r2SCAN with HSE06 band edges gives a Se-on-Zn antisite defect in Zn₃BeSe₄ (space group I4̄2m, #121) (site 4d at 0 0.5 0.25, in the growth that favours it most) (remark: further charges may be stable) a formation energy with Fermi level in mid gap of 1.93 eV. r2SCAN+rVV10 with HSE06 band edges predicts that N incorporated on the S sublattice in Rb₂AgNbS₄ (space group Fddd, #70) (in the growth that favours it most) (remark: further charges may be stable) has a formation energy with Fermi level in mid gap of 3.08 eV. r2SCAN+rVV10 with HSE06 band edges predicts that interstitial Pd in Ta₂PdS₆ (space group C2/m, #12) (in the growth that favours it most) (remark: further charges may be stable) has a formation energy with Fermi level in mid gap of 0.27 eV. r2SCAN+rVV10 with HSE06 band edges predicts that O incorporated on the Te sublattice in alpha-diarsenic tritelluride (site 4i at 0.28 0 0.34, in the growth that favours it most) (remark: further charges may be stable) has a formation energy with Fermi level in mid gap of 1.00 eV.